S adatom on freestanding monolayer 1T-PtSe₂; r2SCAN+rVV10 (remark: depends on the cell's size; not checked against measurements); binding energy of the free neutral atom to the sheet (positive if bound) 2.54 eV
an adatom of Te on free-standing monolayer 2H-WSe2; rev-vdW-DF2 (remark: not checked against measurements); binding energy of the free neutral atom to the sheet (positive if bound) 1.05 eV
an adatom of Al on free-standing monolayer SnO; HSE (remark: the same atoms are lower as another defect; depends on the cell's size; not checked against measurements); binding energy of the free neutral atom to the sheet (positive if bound) 2.31 eV
nickel adatom on a free-standing trigonal-prismatic (2H) WTe₂ monolayer; HSE (remark: the same atoms are lower as another defect; not checked against measurements); binding energy of the free neutral atom to the sheet (positive if bound) 1.57 eV